Calculated properties

Hf$_{6}$ZnSn$_{2}$ (space group P$\bar{6}$2m, no. 189)
functional: r2SCAN+SOC
D(E) averaged from about 0.2 eV below to about 0.2 eV above E$_{F}$: 0.704 states/eV per atom

ordered Mg$_{0.5}$Hg$_{0.5}$S (space group P1, no. 1), Cd-for-Mg substitution (site 1 of 2), 1 in 8
functional: LDA
remark: doubtful: it includes the strain energy of another functional's geometry
substitutional energy: 1.53 eV

InAl$_{5}$As$_{5}$Sb (space group Cm, no. 8), neutral vacant Al site (site 4 of 5), 36-atom cell
functional: r²SCAN
remark: doubtful
total spin magnetic moment of the cell: 0.499 Bohr magnetons
maximum site-projected spin moment: 0.120 Bohr magnetons

BaIn$_{2}$Ir$_{4}$Sn$_{4}$ (space group I$\bar{4}$2m, no. 121)
functional: r²SCAN
theoretical lowest direct bandgap: 0.409 eV